Formula	Space group	System	Method	Remark	Result
Si-terminated fluorite CoSi2(100) with one adsorbed H atom per cell	-	113 Å² surface cell	DFT (r2SCAN)	the bare face reconstructs in this cell	mean Si-H bond length between added atoms and the substrate 1.68 Å
subsurface interstitial B under the Ir(111) surface	-	1.7 B atoms/nm², most stable site up to 2.15 Å deep	rev-vdW-DF2	-	largest displacement of a host atom 0.28 Å
amorphous Mo2C	-	without spin	RPBE on rescaled r2SCAN cells	not checked against measurements; a learned potential made the glass	density 8.84 g/cm³
one Cl atom replacing one O atom in a-InGaZnO4 cooled at a rate of 270 K ps⁻¹	-	at an O site originally bonded to Ga at 1.83 Å, Zn at 2.02 Å, In at 2.14 Å, In at 2.21 Å, Fermi level at the conduction band minimum, against ½Cl2 and ½O2	HSE06 (relaxed in HSE06)	a learned potential made the glass; not checked against measurements; one site in one model	formation energy (charge +1) 2.99 eV
interstitial C in the subsurface of Al/Sc-terminated Al3Sc(111)	-	1.1 C atoms/nm², most stable site 2.15 to 4.3 Å deep	rev-vdW-DF2	run without spin, though it may be magnetic	vibrational frequency of C in the fixed host (lowest of three modes) 562 cm⁻¹; vibrational frequency of C in the fixed host (middle of three modes) 568 cm⁻¹; vibrational frequency of C in the fixed host (highest of three modes) 581 cm⁻¹
dissociation of TaF4(NCO) into TaF3(NCO) and F in the gas phase	-	-	r2SCAN-D4//ωB97X-D3(BJ)	not checked against measurements	bond dissociation energy at 0 K 6.04 eV
gas-phase dissociative electron attachment e⁻ + InCp → In⁻ + Cp	-	-	PBE0-D3(BJ)//ωB97X-D3(BJ)	not checked against measurements; an atom's spin-orbit lowering may be too small	thermochemical threshold energy at 0 K 2.75 eV
tetragonal Nb4N3	#139	Nb vacancy migration, self-diffusion	PBEsol on r2SCAN geometries	not checked against measurements; activation energies built on it missed their lab check	migration barrier (within the (001) plane) 3.15 eV; upper bound on the migration barrier (in all three dimensions) 4.35 eV
the gas-phase dissociative ionization e⁻ + HNEtMe → CH2NHMe + CH3⁺ + 2 e⁻	-	parent molecule: ethylmethylamine	CCSD(T)//ωB97X-D3(BJ)	-	thermochemical threshold energy at 0 K 13.27 eV
the aqueous cleavage of the Si-O bond of Si(NHSiH3)(OSiH3)(OH)-OSiH3 (a cluster model of silicon oxynitride) by H3PO4	-	3 further explicit waters, etchant at 1 mol/L, associative path	r2SCAN-D4/SMD//B3LYP-D4	this method missed its lab check; no saddle was found, so a constrained structure stands in for it	Gibbs energy of the first transition state relative to the separated reactants (Si-O forms, 25 °C) 48.3 kJ/mol
SiCl2F2(ads) → SiClF2(ads) + Cl(ads) on Si-terminated Mo3Si(110)	-	-	RPBE//rev-vdW-DF2	DFT didn't follow the whole path; the reactant is unbound in this method, so this means little	activation barrier from the adsorbed reactant 0.65 eV
a-SiO2 (4.1 OH/nm²)	-	reaction O-H* + HfCp(NMe2)3 → O-Hf(C5H5)(NMe2)2* + HNMe2 (HfCp(NMe2)3 = (cyclopentadienyl)tris(dimethylamido)hafnium) at a full inhibitor layer of 2,2,6,6-tetramethyl-3,5-heptanedione (enol) (bound by Hthd + OH* → C11H19O2* + H2O; 1.4 per nm²), 1.45 nm² cell	HSE06-D3(BJ)//r2SCAN+rVV10	not checked against measurements; one patch of a glass that a learned potential made; the reference layer relaxed to a lower form; the slab has a lower form	transition-state energy (relative to the separated reactants) 0.43 eV; activation barrier (from the adsorbed state) 1.35 eV; shift of the transition-state energy by the inhibitor (inhibited less uninhibited surface, each at its best site) 2.09 eV; reaction energy (from the separated reactants to the adsorbed products) 0.20 eV; reaction energy (from the separated reactants to the separated products) -0.28 eV
zinc blende AlN co-doped with 4.17% Ca and 4.17% Zr on the cation sites	-	stress-free, one quasi-random Al44Ca2Zr2N48 cell	DFT (r2SCAN)	not checked against measurements	lattice constant a 4.432 Å
non-crystalline Ga-Zn oxide of metal composition Ga:Zn = 5:1	-	O atom (bonded to 3 Ga; 3.44 Å from the defect) at an O vacancy holding one H (charge -1; as H on metal; the missing O was bonded to 3 Ga; nearest metals Ga at 1.6 Å, Ga at 1.8 Å, Ga at 2.1 Å, Ga at 3.4 Å and Ga at 3.4 Å)	DFT (r2SCAN)	not checked against measurements; a learned potential made the glass; metals trap two of the electrons, and in HSE06 such forms are almost never as stable as charge +1; without the cell's charged background, about 0.2 eV higher per unit of positive charge; with the core hole its sign may differ	initial-state O 1s binding-energy shift (relative to its element's mean in the defect-free film) 0.30 eV; initial-state O 1s binding-energy shift (relative to the same atom without the defect) -0.06 eV
monoclinic HfO2	#14	H_i-V_O complex, charge -2, spin 1/2, on the O site with 4 Hf at a mean 2.20 Å, about C1 symmetry, nucleus: Hf with 6 O at 2.06 to 2.26 Å, 3.38 Å from the atom with the most spin	DD-PBE0 on HSE06 geometries	hardly checked against measurements for such a metal; the orbital term is left out, and may be large; the isotropic part lacks core polarization	isotropic ¹⁷⁷Hf hyperfine coupling a 82.9 MHz; axial ¹⁷⁷Hf hyperfine coupling b (A∥ = a + 2b) 6.66 MHz
interstitial Al in amorphous Si4O5N2	-	charge +2, Fermi level at mid-gap, mean over cells' lowest sites	HSE06 on r2SCAN geometries	not checked against measurements; a learned potential made the glass; charge or spin leaves the guest in some cells	solution energy (against a free Al atom) -1.26 eV
gas-phase ion-pair formation e⁻ + SiCp → Si⁺ + Cp⁻ + e⁻	-	-	r2SCAN-D4//ωB97X-D3(BJ)	not checked against measurements	thermochemical threshold energy at 0 K 9.66 eV
CH3C(C)C(CH3)O/Ru(0001)	-	-	r2SCAN+rVV10//rev-vdW-DF2	the same calculation in rev-vdW-DF2 missed its lab check	formation energy (against CH4(g), H2O(g) and H2(g)) 3.84 eV
Si2H6 on Rh(111) with 6.0 preadsorbed Cl atoms per nm²	-	1.01 nm² cell	optB88-vdW//rev-vdW-DF2	the same calculation in rev-vdW-DF2 missed its lab check on clean surfaces; it may split as it lands	adsorption energy (negative if bound) -0.44 eV
polar dissociation of an isolated TaCl3Br molecule to TaCl2Br⁺ and Cl⁻ by electron impact	-	-	CCSD(T)//ωB97X-D3(BJ)	not checked against measurements	thermochemical threshold energy at 0 K 8.26 eV
C2H4/W(110)	-	-	detailed balance with unit sticking on optB88-vdW//rev-vdW-DF2	the same calculation in rev-vdW-DF2 missed its lab check on binding energies	log10 of the desorption rate constant in s⁻¹ (200 °C) -1.3; log10 of the desorption rate constant in s⁻¹ (300 °C) 1.9; log10 of the desorption rate constant in s⁻¹ (400 °C) 4.1
CH2F2/RuAl(110) adsorption system with a bare substrate	-	coverage 1.00 per nm², intact	r2SCAN+rVV10	-	net Bader charge on the adsorbate -0.04 e; work function change on adsorption -0.72 eV
the gas-phase reaction NbBr4 → NbBr3 + Br	-	-	a collision-limit estimate on r2SCAN-D4//PBE0-D3(BJ) with Lindemann falloff	not checked against measurements	log10 of an upper bound on the rate constant in s⁻¹ (300 °C, in 100 Pa of N2) -15.5
superlattice built from repeated rutile TiO2/ZrO2 (001) bilayers	-	1 and 1 cation planes in turn, stress-free, space group Cmc21, the ideal rutile cell's axes a ≤ b, single domain at 0 K and fixed strain	DFT-PBEsol	the same calculation in r2SCAN+rVV10 missed its lab check; the cell is polar, so this may be a frozen ferroelectric's response; undoped rutile TiO2 comes out much too soft	permittivity between fields of ±1 MV/cm (normal to the layers) 42.9; polarization induced by 1 MV/cm (normal to the layers, in the stiffer sense) 3.57 μC/cm²; energy density stored at 1 MV/cm (normal to the layers, in the stiffer sense) 1.77 J/cm³; polarization induced by 1 MV/cm (normal to the layers, in the softer sense) 3.85 μC/cm²; energy density stored at 1 MV/cm (normal to the layers, in the softer sense) 1.95 J/cm³